Relaxed structures from a DFT study of the aqueous cleavage of the In-As bond of In(OH)2(H2O)-AsH2 (a cluster model of InAs) by HF; 6 further explicit waters

They can include metastable forms and fragments. Learned potentials proposed many of the starting structures.

The reactants' complex (1 As, 1 F, 19 H, 1 In and 9 O atoms, singlet), relaxed in B3LYP-D4 in a continuum of water:
31
pbc="F F F"
O -1.038 0.028 0.164
In -0.352 -1.882 -0.725
O 1.616 -1.491 -1.295
O 0.507 -2.325 1.416
As -1.971 -3.898 -0.827
F 0.143 2.178 -0.596
O -0.345 3.306 1.716
O 0.056 1.56 -3.115
O 2.4 0.791 -0.112
O -0.694 0.826 2.751
O -0.977 -0.876 -2.77
O 1.844 -0.237 2.358
H -0.585 0.854 -0.19
H 1.663 -1.397 -2.259
H 1.082 -1.586 1.783
H 1.063 -3.121 1.412
H -2.634 -3.482 0.485
H -2.978 -3.113 -1.665
H -1.3 0.757 3.503
H -0.989 0.127 1.147
H -1.129 3.87 1.637
H 0.134 1.867 -2.17
H 0.967 1.496 -3.44
H 1.633 1.386 -0.279
H 2.149 -0.049 -0.59
H -0.175 2.961 0.799
H -0.656 1.787 2.502
H -1.939 -0.789 -2.857
H -0.6 0.039 -2.923
H 1.014 0.211 2.635
H 2.092 0.202 1.502

The products' complex (1 As, 1 F, 19 H, 1 In and 9 O atoms, singlet), relaxed in B3LYP-D4 in a continuum of water:
31
pbc="F F F"
O 0.03 -1.59 -1.198
In 0.913 -0.64 0.423
O 2.624 -1.06 1.474
O 1.959 0.805 -0.967
As 3.828 2.549 1.315
F -0.226 0.941 1.138
O -0.233 -2.011 1.806
O -2.75 0.695 0.462
O 0.152 2.151 -2.375
O -1.766 0.253 -2.128
O -2.057 -3.262 -1.139
O -2.783 -1.983 1.174
H 0.685 -1.744 -1.896
H 3.275 -0.363 1.297
H 1.309 1.372 -1.482
H 2.522 1.418 -0.446
H 3.039 3.106 2.491
H 4.823 1.807 2.196
H 4.705 3.784 1.174
H -1.128 -0.45 -1.84
H -0.117 -1.781 2.742
H -1.834 0.889 0.787
H -3.317 1.403 0.798
H -0.617 1.52 -2.306
H -0.141 2.96 -1.929
H -2.252 0.47 -1.303
H -1.252 -2.678 -1.213
H -2.672 -2.457 0.313
H -2.584 -3.066 -1.928
H -2.907 -1.036 0.931
H -1.229 -2.004 1.631

An intermediate (1 As, 1 F, 19 H, 1 In and 9 O atoms, singlet), relaxed in B3LYP-D4 in a continuum of water:
31
pbc="F F F"
O -0.411 1.281 -1.722
In 0.026 -1.073 -1.324
O -1.535 -0.792 0.084
O 1.871 -0.387 -0.324
As 0.12 -1.562 -3.867
F 0.48 -2.97 -0.399
O 0.933 -3.243 2.141
O 0.235 2.784 0.503
O 2.626 2.17 -0.667
O -0.739 0.786 2.028
O -3.137 0.797 -1.352
O 1.629 -0.592 2.314
H -0.177 1.862 -0.959
H -1.834 -1.649 0.424
H 1.821 -0.467 0.677
H -0.151 2.148 1.162
H -0.491 -2.951 -3.694
H -1.244 -0.913 -4.087
H -0.219 3.629 0.634
H 0.096 -3.475 2.57
H -2.683 0.159 -0.734
H 0.721 -3.177 1.168
H 1.861 2.546 -0.172
H 3.406 2.369 -0.129
H -1.395 1.299 -1.745
H -1.108 0.171 1.317
H -1.44 0.904 2.685
H 2.169 0.547 -0.506
H -3.582 1.438 -0.778
H 0.78 -0.096 2.38
H 1.371 -1.544 2.374

An intermediate (1 As, 1 F, 19 H, 1 In and 9 O atoms, singlet), relaxed in B3LYP-D4 in a continuum of water:
31
pbc="F F F"
O 1.684 0.01 -0.476
In -0.401 -0.173 -0.723
O -0.417 -1.956 0.682
O -0.543 1.855 -1.761
As -3.163 -0.359 -0.893
F 0.72 2.777 1.864
O 0.585 -3.611 -1.233
O 1.038 3.588 -0.555
O 2.399 0.71 1.967
O 0.904 -1.321 2.921
O -0.199 -1.384 -2.461
O -0.906 1.021 1.143
H 2.032 0.634 -1.13
H -0.006 -2.702 0.177
H 0.088 2.526 -1.349
H 0.971 3.307 0.406
H -3.895 -0.954 0.281
H -3.954 0.909 -1.077
H 1.496 -0.566 2.645
H 1.966 3.455 -0.799
H 0.283 -2.847 -1.813
H -3.74 -1.191 -2.007
H -0.299 1.794 -2.698
H 1.854 1.528 2.062
H 2.202 0.44 1.02
H 0.021 -4.36 -1.476
H 1.495 -1.99 3.297
H -1.03 0.432 1.904
H -1.066 -1.51 -2.874
H 0.125 -1.801 1.508
H -0.242 1.738 1.449

An intermediate (1 As, 1 F, 19 H, 1 In and 9 O atoms, singlet), relaxed in B3LYP-D4 in a continuum of water:
31
pbc="F F F"
O 1.707 0.878 0.392
In -0.211 -0.361 0.147
O -0.044 0.344 -2.012
O -1.336 1.404 0.554
As -0.275 -1.033 2.857
F -1.93 -1.506 -0.357
O 0.536 2.984 1.615
O 3.149 -1.234 1.348
O -2.988 2.23 -1.375
O 1.852 -1.443 -2.76
O 1.152 -1.957 -0.259
O -2.651 -0.234 -2.612
H 2.374 0.317 0.858
H -0.919 0.166 -2.443
H -0.254 2.469 1.274
H 4.002 -1.394 0.919
H 0.038 -2.449 3.265
H 0.67 -0.296 3.769
H 1.642 -1.779 -1.838
H 2.466 -1.653 0.749
H 1.501 1.665 0.958
H -1.56 -0.831 3.618
H -1.959 1.195 1.266
H -2.341 1.967 -0.656
H -2.538 2.925 -1.878
H 0.464 2.952 2.581
H 1.552 -2.138 -3.364
H -2.901 0.651 -2.255
H 0.722 -2.808 -0.088
H 0.618 -0.241 -2.467
H -2.54 -0.79 -1.805

An intermediate (1 As, 1 F, 19 H, 1 In and 9 O atoms, singlet), relaxed in B3LYP-D4 in a continuum of water:
31
pbc="F F F"
O 0.314 0.672 -2.216
In 0.571 -1.322 -1.099
O -1.077 -0.949 0.202
O 2.219 -0.54 -0.099
As 0.293 -3.122 -2.941
F 1.058 -3.25 0.607
O -0.316 2.417 1.614
O -2.217 1.556 -2.572
O -2.49 1.325 0.105
O -0.229 -0.178 2.543
O 1.451 2.374 -0.461
O 1.428 -2.26 2.771
H 0.69 1.392 -1.644
H -1.635 -1.739 0.265
H 2.345 -1.947 2.845
H -2.829 0.917 -2.969
H 0.877 -2.198 -4.008
H 1.657 -3.739 -2.635
H -2.411 1.531 -1.596
H -0.26 3.088 2.311
H 0.839 2.487 0.309
H -0.226 1.543 2.07
H -1.882 1.915 0.593
H -2.016 0.447 0.132
H -0.624 0.941 -2.41
H -0.601 -0.507 1.658
H -0.952 -0.277 3.182
H 1.746 3.264 -0.702
H 2.184 0.429 -0.163
H 0.859 -1.437 2.774
H 1.237 -2.834 1.532

An intermediate (1 As, 1 F, 19 H, 1 In and 9 O atoms, singlet), relaxed in B3LYP-D4 in a continuum of water:
31
pbc="F F F"
O -0.874 0.549 -2.008
In -0.344 -1.094 -0.509
O -2.057 -0.588 0.597
O 1.204 0.124 0.275
As 0.16 -3.039 -2.144
F 0.292 -2.505 1.509
O 0.189 2.307 1.43
O -1.028 2.991 -0.882
O 2.915 0.704 -1.676
O -1.535 0.6 2.839
O 1.199 0.328 -3.743
O 0.212 -1.242 3.534
H -0.162 0.561 -2.701
H -2.592 -1.381 0.752
H -0.448 -0.5 3.37
H -0.636 2.813 0.017
H -0.556 -4.073 -1.279
H -1.098 -2.748 -2.96
H -1.952 3.233 -0.716
H 0.622 1.508 1.011
H 1.898 0.426 -3.044
H -0.474 1.902 2.028
H 2.304 0.472 -0.913
H 3.638 0.061 -1.626
H -0.927 1.465 -1.62
H -1.817 0.138 1.976
H -2.34 0.736 3.361
H 1.682 -0.362 0.964
H 1.186 -0.62 -3.949
H 1.066 -0.811 3.702
H 0.274 -1.955 2.403

The products' complex (1 As, 1 F, 19 H, 1 In and 9 O atoms, singlet), relaxed in B3LYP-D4 in a continuum of water:
31
pbc="F F F"
O 1.474 1.999 0.357
In -0.017 0.269 0.753
O -1.443 -1.488 0.893
O -1.629 1.467 0.159
As -3.465 -1.218 -1.853
F -0.135 0.765 2.808
O 0.439 -3.394 0.705
O 0.354 -0.26 -1.462
O -1.271 1.647 -2.452
O 3.098 0.085 -0.851
O 1.625 -1.046 1.059
O 1.728 2.638 2.989
H 2.264 1.589 -0.058
H -0.904 -2.323 0.812
H 1.966 -0.939 1.96
H -0.146 0.398 -2.016
H -4.594 -2.108 -2.353
H -4.254 0.071 -2.034
H 2.741 -0.46 -0.094
H 1.308 -0.13 -1.641
H 1.759 2.338 1.245
H -2.789 -1.123 -3.214
H -1.594 2.314 0.627
H -1.511 1.671 -1.475
H -2.042 1.26 -2.894
H 0.538 -3.961 1.485
H 4.01 -0.201 -1.002
H 2.513 2.291 3.439
H 1.014 -2.591 0.88
H -2.076 -1.492 0.141
H 1.038 1.934 3.088
